Computed values

[PET-OMat-S (machine-learned potential)] Ga5AlP3As3 [Cm]: compression modulus = 67 GPa
[DFT (PBE)] LiRh2Si2 [P4/mbm]: compression modulus = 166 GPa
[EAM (force field)] W6PtAg [Pm-3, No. 200]: compression modulus = 306 GPa
[RPBE+D3] GaP: compression modulus = 81 GPa; vs experimental value: bulk modulus 89.3 GPa